Within r2SCAN-L, tetragonal Ni2AuZn [I4/mmm, #139] (remark: doubtful: the average over energy may be far from the value at the Fermi level itself, and can even change the other way) is found to have a density of states within about 0.2 eV of the Fermi energy of 0.887 states/eV per atom.
tetragonal Hf2TiGe2 [P4/mbm, #127] was studied in r²SCAN, where its density of states within about 0.2 eV of the Fermi energy equals 0.721 states/eV per atom.
Within r²SCAN, hexagonal Nb4GaC2P [P-6m2, #187] (at 3 gigapascals) is found to have a density of states within about 0.2 eV of the Fermi energy of 0.354 states/eV per atom.
tetragonal Pt5RuZn4 [P4/mmm, #123] was studied in LDA, where its density of states within about 0.2 eV of the Fermi energy equals 0.559 states/eV per atom.
PtPd2Al [Fmmm] (+2% uniaxial strain along [100], other dimensions held) was studied in GGA-PBEsol, where its density of states within about 0.2 eV of the Fermi energy equals 0.555 states/eV per atom, its E_strain equals 3.599 meV/atom and its σ (uniaxial, tension positive) equals 4.113 GPa.
Within GGA-PBEsol, monoclinic YFeIn [C2/m, #12] (at 4 gigapascals) is found to have a density of states within about 0.2 eV of the Fermi energy of 0.734 states/eV per atom, a spin polarisation of the electronic states near the Fermi level of 22.67 % and a largest local magnetic moment (spin contribution) of 0.551 Bohr magnetons.
Within AM05, Sr2ZrIrO6 [C2/m] (at 6 GPa) is found to have a density of states within about 0.2 eV of the Fermi energy of 0.505 states/eV per atom, a spin polarisation of the electronic states near the Fermi level of -22.94 % and a largest local magnetic moment (spin contribution) of 0.398 Bohr magnetons.
Within GGA-PBEsol, Sc3Co2Al4 [P-6] (spins ferromagnetic) is found to have a density of states within about 0.2 eV of the Fermi energy of 0.632 states/eV per atom, a spin polarisation of the electronic states near the Fermi level of -5.06 % and a largest local magnetic moment (spin contribution) of 0.494 Bohr magnetons.